First-principles data

BSi2P in I-42d was studied in TPSSh, where its theoretical E_gap equals 0.84 eV.